RPBE gives S solute at the bcc Mo Σ17(530)[001] STGB (1.15 solute atoms per nm²) (remark: the same calculation in r2SCAN missed its lab check) a solute segregation energy from its most stable site in bulk Mo to the most favourable segregation site (negative for exothermic segregation) of -2.22 eV.